DFT results

LaY₃O (space group P4/mmm)
functional: BEEF-vdW
B_0: 58 GPa

Zr3Se4Te2 (space group P-3m1)
functional: rVV10
B_0: 32 GPa

Pd2AuAl (space group P4/mmm)
functional: PBEsol
B_0: 179 GPa

Al₄N₃P (space group P3m1)
functional: PET-OMat-S (machine-learned potential)
B_0: 142 GPa

WNb₅C₆ (space group P6̄m2)
functional: PBEsol
B_0: 305 GPa

LaPdAsF (space group P4/nmm)
functional: PET-MAD-S 1.6 (machine-learned potential)
remark: doubtful: it relaxed to a cell whose proportions differ from the given one's by over 8%
B_0: 96 GPa

K₄CdP₂ (space group R3̄m)
functional: PET-OMAD-S (machine-learned potential)
B_0: 16 GPa

KMgSb (space group P4/nmm)
functional: PBEsol
B_0: 24 GPa

HfSiO4 (space group P63mc)
functional: PBEsol
B_0: 113 GPa

MoPd₃ (space group Pmmn)
functional: HSE06
B_0: 232 GPa

CaLaCuGa (space group F-43m)
functional: HSE06
B_0: 48 GPa

Zn₂Hf₂S₅O (space group P1)
functional: MACE-MPA-0 (machine-learned potential)
B_0: 55 GPa

GaAl3As4 (space group Cm)
functional: r²SCAN
B_0: 75 GPa

Zn₂SiO₄ (space group Pbam)
functional: PET-MAD-S 1.6+D3(BJ) (machine-learned potential)
B_0: 189 GPa

Hg₃Al₃S₃I₂Br (space group P31m)
functional: r²SCAN
B_0: 19 GPa

CsSeO₄ (space group P1̄)
functional: HISS
B_0: 11 GPa

MgCrCl₆ (space group R3̄)
functional: r²SCAN
B_0: 35 GPa

SrMg₂Au (space group Cmcm)
functional: HSE06
B_0: 35 GPa

CaMg₃Ta₂N₆ (space group P1)
functional: PBEsol
B_0: 114 GPa

Ca2CuB (space group R3m)
functional: SevenNet-l3i5 (machine-learned potential)
B_0: 23 GPa

LiAgGa₂Se₄ (space group I4̄)
functional: PBEsol
B_0: 48 GPa

Bi₃SbS₄Te₂ (space group Pm)
functional: rVV10
B_0: 35 GPa

ScYPt₂ (space group P4/mmm)
functional: PET-MAD-S 1.6 (machine-learned potential)
B_0: 106 GPa

YPdZn (space group Cmcm)
functional: PET-OMAD-S (machine-learned potential)
B_0: 96 GPa